Simulation summary

## pristine Ru(0001), reaction [C4H9S]* + HfCl4 → Cl* + [C4H9S]HfCl3 at a full inhibitor layer of butanethiol (bound by BuSH → C4H9S* + ½ H2; 5.7 per nm²), 1.57 nm² cell
optB88-vdW//r2SCAN+rVV10 results
remark: not checked against measurements; the separated products may be too high
reaction energy from the separated reactants to the separated products: 1.30 eV

## reaction Al(CH3CH(CH2)CH3)3* + TiCpCl3* → Al(CH3CH(CH2)CH3)3Cl* + TiCpCl2* on Al-terminated Al3Ti(110)
optB88-vdW//rev-vdW-DF2 results
remark: this method puts whole depositions too far uphill
Δ_rE for separately adsorbed species: -0.95 eV

## reaction AlH(CH3)2* → Al(CH3)2* + H* on Al-terminated θ-CuAl2(001) precovered with 2.2 acac per nm², 1.83 nm² cell, acac: acetylacetonate
rev-vdW-DF2 results
remark: this method puts whole depositions too far uphill; the surface itself rearranges; the layer rearranges into a lower form than its reference; the layer has a lower arrangement that the search missed
Δ_rE for separately adsorbed species: 0.05 eV

## bond scission of adsorbed CH2C(O)CHCC that gives CCCHCO* and CH2* on the Si-terminated (111) surface of CoSi2
optB88-vdW//rev-vdW-DF2 results
remark: not checked against measurements
Δ_rE for separately adsorbed species: 0.85 eV

## native-oxide model for ruthenium consisting of a disordered RuO2 layer on Ru(0001) with 3.8 OH per square nanometre, reaction Ru(EtCp)2 → C14H17Ru* + H* (by C-H scission, on the surface's metal atoms; Ru(EtCp)2 = bis(ethylcyclopentadienyl)ruthenium) at a full inhibitor layer of (dimethylamino)trimethylsilane (bound by SiMe3(NMe2) + H* → SiC3H9* + C2H7N; 2.5 per nm²), less one molecule per cell,, 1.57 nm² cell
rev-vdW-DF2//r2SCAN+rVV10 results
remark: not checked against measurements; its electronic state is in doubt; one patch of a glass that a learned potential made; other bonds change too
reaction energy from the separated reactants to the adsorbed products: -0.08 eV

## single-silanol-terminated (101) surface of α-cristobalite SiO2 with a hydroxyl density of 4.9 nm⁻², etch step (*CH2)(*O)2SiF + HF(g) + NH3(g) → (*CH2)(*O)SiF2 + *OH + NH3(g) (HF breaking the Si-O back bond, with NH3 as the proton's relay; CH2 in place of one of the site's O neighbours), 1.63 nm² cell
HSE06-D3(BJ)//r2SCAN+rVV10 results
remark: not checked against measurements
reaction energy from separated reactants to separated products: 0.27 eV
ΔE_r for the most favorable site identified (isolated reactants → isolated products): -0.29 eV
energy of the adsorbed products relative to the separated reactants: -0.32 eV

## reaction MoO2(acac)2* + O* → MoO2(acac)* + CH3C(O)2CHC(CH3)O* on Mo(110), acac: acetylacetonate
rev-vdW-DF2 results
remark: this method puts whole depositions too far uphill
Δ_rE for separately adsorbed species: -0.24 eV

## fragmentation of surface-bound SiI2CH3 into surface-bound CH3 and SiI2 on the Si-terminated (021) plane of C49-type TiSi2 (a shortest, b longest)
RPBE//rev-vdW-DF2 results
remark: not checked against measurements; an adsorbate has partly split
Δ_rE for separately adsorbed species: -0.02 eV

## mono-Cl-terminated Si(111), one Cl per top-layer Si, etch step (*Si)SiCl3 + *Si-Cl → *Si-*Si + SiCl4(g), where the two that stay were already bonded before the step (SiCl4 leaving, with a neighbour's Cl; once the site has reacted with 2 HCl), 1.15 nm² cell
HSE06-D3(BJ)//r2SCAN+rVV10 with a ωB97M-V cluster correction results
remark: not checked against measurements; includes the strain of a crowded layer
energy of reaction to the adsorbed products, desorption energy not included: -0.59 eV

## the reaction BOC(CH3)(CHC(CH3)(O))* → acac* + B* on Rh(211), acac: acetylacetonate
rev-vdW-DF2 results
remark: not checked against measurements
Δ_rE for separately adsorbed species: 0.46 eV

## Ta(CH3)2NCl2* + H* → Ta(CH3)NCl2* + CH4* on the N-terminated ε-TaN(10-11) surface
optB88-vdW//rev-vdW-DF2 results
remark: this method puts whole depositions too far uphill
Δ_rE for separately adsorbed species: -0.19 eV

## the reaction Al(C2H5)(acac)* → Al(C2H5)* + acac* on Al/Ir-terminated IrAl(110), acac: acetylacetonate
rev-vdW-DF2 results
remark: this method puts whole depositions too far uphill
Δ_rE for separately adsorbed species: 0.88 eV